Simulation summary

1. rhombohedral LaAlO$_3$ (10-14), O termination above LaAlO, from the bulk band edges: DFT-r2SCAN ionization potential 6.77 eV
2. Ga2AlSb3 (I-4m2), (116) surface, ending in Ga2AlSb3 over Ga2AlSb3, from the bulk band edges: DFT-HSE06 ionization potential 4.93 eV
3. ordered Mg$_{0.5}$Cd$_{0.5}$Te (010) (Amm2), a half layer of CdTe termination above MgTe, from the bulk band edges: DFT-HSE06 ionization potential 5.35 eV
4. Ba4Zr3TiO12 (P4/mmm), (101) surface, ending in O (out of ZrO2) over Ba (out of BaO), O (out of TiO2), Ba (out of BaO) and ZrO2, from the bulk band edges: DFT-HSE06 ionization potential 5.15 eV
5. thiospinel CoRh2S4 (Fd-3m), (311) surface, ending in Rh over 3 S, from the bulk band edges: DFT-r2SCAN ionization potential 5.34 eV
6. AlPO$_4$-31 (11-20) (R-3), O termination above AlPO, from the bulk band edges: DFT-r2SCAN ionization potential 8.67 eV
7. TiS$_2$ (0001) (P6$_3$/mmc), S termination above Ti, from the bulk band edges: DFT-HSE06 ionization potential 6.28 eV
8. ordered CuIn$_{0.5}$Ga$_{0.5}$Se$_2$ (103) (I-42m), a half layer of Cu termination above Se, from the bulk band edges: DFT-HSE06 ionization potential 5.50 eV
9. CuPt-ordered GaAlAs2 (R3m), (11-20) surface, ending in GaAlAs2 over GaAlAs2, from the bulk band edges: DFT-r2SCAN ionization potential 5.35 eV
10. Bi$_3$In$_5$S$_{12}$ (10-1) (C2/m), S termination above S and In, from the bulk band edges: DFT-r2SCAN ionization potential 6.13 eV
11. alpha-BaZn2As2 (Pnma), (101) surface, ending in As over Zn, from the bulk band edges: DFT-HSE06 ionization potential 4.30 eV
12. Ca$_5$CoO$_6$ (131) (C2/m), Ca$_5$CoO$_6$ termination above Ca$_5$CoO$_6$, from the bulk band edges: r²SCAN+U ionization potential 4.17 eV
13. Rb$_3$PO$_4$ (011) (Pnma), Rb termination above Rb and O, from the bulk band edges: DFT-HSE06 ionization potential 4.60 eV
14. SrZnNiF6 (P-31c), (10-11) surface, ending in F over F and Zn, from the bulk band edges: DFT-HSE06 ionization potential 8.14 eV
15. ordered AgGaTe$_{0.5}$S$_{1.5}$ (20-1) (C2), S termination above Ga, from the bulk band edges: DFT-r2SCAN ionization potential 5.82 eV
16. Li$_3$NbO$_4$ (100) (I-43m), Li$_3$O$_3$ termination above NbO, from the bulk band edges: DFT-r2SCAN ionization potential 6.58 eV
17. β-AgGaO$_2$ (100), O termination above Ga, AgO and AgGaO, from the bulk band edges: DFT-HSE06 ionization potential 7.15 eV
18. ZnCN2 (I-42d), (310) surface, ending in Zn over N, from the bulk band edges: DFT-r2SCAN ionization potential 6.28 eV
19. Ba$_2$GdNbO$_6$ (001) (I4/m), O termination above 2 Ba, from the bulk band edges: DFT-r2SCAN ionization potential 4.03 eV
20. BiCuPdS3 (P212121), (100) surface, ending in Bi over half a plane of S, Bi, Cu, 2 Pd, Cu and 6 S, from the bulk band edges: DFT-r2SCAN ionization potential 4.01 eV
21. Au$_2$SnF$_8$ (01-1) (P-1), F termination above F and F, from the bulk band edges: DFT-HSE06 ionization potential 9.98 eV
22. KNd$_2$CuS$_4$ (001) (Cmcm), a half layer of KCuS termination above S, from the bulk band edges: DFT-r2SCAN (remark: 4f levels left out) ionization potential 4.82 eV
23. BaMg$_2$P$_2$ (10-10) (P-3m1), a half layer of Ba termination above MgP, from the bulk band edges: DFT-HSE06 ionization potential 3.15 eV
24. LaY$_2$TaO$_7$ (001) (Cmcm), Y$_2$O$_3$ termination above 2 O, from the bulk band edges: DFT-r2SCAN ionization potential 5.22 eV
25. melilite-type Ba$_2$CuGe$_2$O$_7$ (110), Ba termination above 2 O, from the bulk band edges: DFT-HSE06 ionization potential 5.41 eV
26. SrTeO$_3$·H$_2$O (010) (P2$_1$/c), O termination above Te, from the bulk band edges: r²SCAN+rVV10 ionization potential 6.65 eV
27. Sn$_2$IF$_3$ (172) (Cmcm), Sn$_{0.5}$I$_{0.5}$ (out of Sn$_2$IF$_3$) termination above Sn$_{1.5}$I$_{0.5}$F$_3$ (out of Sn$_2$IF$_3$) and Sn$_2$IF$_3$, from the bulk band edges: DFT-r2SCAN ionization potential 5.70 eV
28. Sr$_2$Cu$_2$CoO$_2$S$_2$ (101) (I4/mmm), a half layer of Sr termination above Cu, from the bulk band edges: DFT-r2SCAN ionization potential 3.59 eV
29. AlSiSe$_3$ (0001) (P-31m), 3 Se termination above Si, from the bulk band edges: DFT-HSE06 ionization potential 6.31 eV
30. AlRuO4 (P21/c), (010) surface, ending in 2 O over AlRu, from the bulk band edges: DFT-r2SCAN ionization potential 7.32 eV
31. InCrF$_6$ (10-14) (R-3), F termination above F and InCrF$_2$, from the bulk band edges: r²SCAN+U ionization potential 9.04 eV
32. BaMnPF (101) (P4/nmm), P termination above MnF, from the bulk band edges: DFT-HSE06 ionization potential 4.60 eV